Calculated properties

Crystal & Space group & System & Theory & Ionization energy [eV] & experimental value \\
\hline
ZrMgN₂ & - & (001) surface slab, about 11 Å thick ({11-20} on the underlying hexagonal axes) & r²SCAN & 3.71 & - \\
Bi₂SrO₆(11-20) slab & P-31m & 11.2 Å film & r²SCAN & 7.25 & - \\
low cristobalite (silicon(IV) oxide) & - & (001)-oriented surface, 8.8 Å film & HSE06 & 9.28 & SiO2 (amorphous): ionisation energy = 9.4 eV \\
Ag2TeI4 & I4/m & (101) surface, 11.0 Å film & r²SCAN+rVV10 & 5.73 & - \\